Computed values

Crystal & Space group & Case & Method & Remark & Result \\
\hline
La-doped ferroelectric HfO$_2$ (Pca21, 6.25% cation substitution, 1.56% of O sites vacant for charge compensation) with dopants filling adjacent (001) cation planes one after another & - & stress-free, Hf30La2O63 cell, uniform polarization reversal through the tetragonal structure & DFT-PBEsol & the same calculation in r2SCAN+rVV10 missed its lab check; the tetragonal structure is distorted; real films switch at far lower fields & forward intrinsic coercive field (maximum-slope estimate from the switching path) 20.9 MV/cm; intrinsic E$_c$ from the steepest slope of the path (backward) 8.4 MV/cm \\
gas-phase dissociation BCl2(NMe2) → BCl2 + NMe2 & - & - & r2SCAN-D4//ωB97X-D3(BJ) & not checked against measurements & bond dissociation energy D_0 4.95 eV \\
C-type Dy2O3 & - & Si on Dy's site, on the 24d site with 6 O neighbours at a mean 2.28 Å & DD-RSH-CAM & this method missed its lab check on levels & zero-phonon line energy E$_{ZPL}$ for capture of a hole by the defect with charge 0 5.77 eV; reorganization energy for hole capture by the q = 0 defect 0.98 eV; average phonon energy ⟨ħω⟩ for hole trapping at a defect of charge 0 54 meV; lower bound on the HR factor for hole capture at charge 0 18.2; classical nonradiative hole-trapping barrier (defect charge 0 before capture) 5.89 eV; emission maximum assuming radiative hole capture by a center of charge 0 4.80 eV \\
bixbyite In2O3 & Ia-3 & vacancy of In, on the In site with 6 O neighbours at a mean 2.18 Å, net spin 1 μB at charge -2 and 0 μB at charge -3, in a metastable form at charge -2 & DD-r2SCAN & one charge is never the lowest (negative U); such values missed their lab check & vertical excitation energy from the defect level to the CBM, initial charge state -3 2.31 eV \\